Calculated properties

With LAK, we obtain for ordered Al0.5Ga1.5O3 (Cm, #8) (remark: doubtful: it includes the strain energy of another functional's geometry) a formation energy of -2.5 eV per atom.

With GGA-PBEsol, we obtain for a (100) film of IrPtSi2 (about 7 Å thick (on the ordered crystal's own axes)) a density of states within about 0.2 eV of the Fermi level of 0.470 states/eV per atom.

With GGA-PBEsol, we obtain for a Zr_Sc center (site 2 of 2) in yttrium scandium indium nitride (YSc2InN4) (P4mm, #99) (doped with 25% zirconium and biaxially strained by -0.75% in the (001) plane) a lattice constant a of 3.240 Å, a lattice constant c of 9.401 Å, a mean distance from the doped site to its 6 nearest neighbours of 2.259 Å and a change in volume per atom of 0.416 %.

With DFT-LDA, we obtain for C49 TiSi2(001) surface (Cmcm, #63) (film thickness 5.3 Å) a mean distance to the nearest neighbour of 2.454 Å, a distance between the film's outermost nuclei of 3.716 Å and a shortest distance between two atoms of 2.351 Å.

As measured, the (110) surface of GaP (F-43m) has a surface energy of 0.94 J/m² ((110) face, fracture energy, fracture experiments). Calculations on a (110)-oriented surface of gallium phosphide (GaP) (film thickness 15.6 Å) with GGA-PBE yield a surface energy of 0.7 J/m².

With GGA-PBE, we obtain for a (010)-oriented surface of silver bismuth sulfide (AgBiS) (Pnma, #62) (film thickness 4.4 Å) a theoretical smallest direct gap of 0.604 eV.

With GGA-PBE, we obtain for InAlPAs(11-20) surface (R3m, #160) (film thickness 6.2 Å) an electron affinity of 4.7 eV.

With PET-MAD-S 1.6 (machine-learned potential), we obtain for Si4GeC2Sn (Pm) (remark: doubtful: the cell and its end members may not have kept one structure) an energy of mixing from Si4Ge3Sn and Si4C3Sn in the Pm structure of -62.55 meV/atom.

Calculations on a Mo_Mn center in barium manganese antimonide (BaMn2Sb2) (I4/mmm, #139) (dopant: Mo, 25%) with PW91 (remark: not the ground state) yield a density of states within about 0.4 eV of the Fermi level of 0.698 states/eV per atom, a spin polarisation near the Fermi level of -22.26 %, a net spin moment of the cell of 9.847 μB and a largest spin moment on one atom of 3.389 μB.

Calculations on a (11-20)-oriented surface of tin hafnium germanide (SnHfGe2) (R3m, #160) (film thickness 4.3 Å) with DFT-LDA (remark: doubtful: the cells may differ in a second way, such as a distortion that only some of them made, so their differences needn't come from the stated change) yield a density of states within about 0.2 eV of the Fermi level of 0.548 states/eV per atom.

With GGA-PBEsol, we obtain for the Na-Cd-Ag compound Na9Cd2Ag16 (C2/m, #12) (pair in the middle configuration) (remark: doubtful) an interaction energy of the pair (negative for attraction) of -0.016 eV.

Calculations on Ge3C(11-20) surface (P-6m2, #187) (film thickness 5.5 Å) with revPBE (remark: doubtful) yield a density of states within about 0.2 eV of the Fermi level of 0.214 states/eV per atom.